Compound & Space group & Functional & Remark & net magnetization [μB per atom] \\
\hline
barium bismuth iron sulfide (Ba2BiFeS5) & Pnma & HSE06 & in its own antiferromagnetic order & 0.00 \\
β-pyrochlore CsOs2O6 & - & revTPSS & - & 0.00 \\
millerite (NiS) & R3m & rev-vdW-DF2 & - & 0.00 \\
Ti3GeC2 & P63/mmc & LAK & - & 0.00 \\
C15 HfMo2 & - & BEEF-vdW & - & 0.00 \\
delafossite CuCrO2 & - & r2SCAN0 & in its own antiferromagnetic order & 0.00 \\
chalcanthite (CuSO4·5H2O) & - & BEEF-vdW & - & 0.05 \\
β-pyrochlore RbOs2O6 & - & PBE+D3 & - & 0.00 \\
vanadium oxide (V6O13) & C2/m & vdW-DF2 & - & 0.21 \\
iridium oxide (IrO2) & P42/mnm & LDA & - & 0.00 \\
hexagonal Mn5Si3 & - & vdW-DF-cx & - & 0.15 \\
CaFe4Sb12 & Im-3 & AM05 & - & 0.11 \\